Within PET-OMat-S (machine-learned potential), the Cu-Sn-Bi compound Cu2SnBi in P-3m1, trigonal (25% unlike-species pairs, P-3m1 ordering) is found to have a formation enthalpy of 0.07 eV/atom.
potassium lithium cadmium selenide (KLiCdSe2) in C2/m, monoclinic was studied in SevenNet-0 (machine-learned potential), where its formation enthalpy equals -1.03 eV/atom.
Within RPA@r2SCAN, AlAsO4 in Cmcm, orthorhombic is found to have a formation enthalpy of -2.26 eV/atom. When AlAsO4 (P3121) is measured, the formation enthalpy is -1431.1 kJ/mol (298.15 K).
Within HSE, cesium lutetium scandium sulfide (Cs2LuScS4) in R-3m, rhombohedral is found to have a formation enthalpy of -1.94 eV/atom.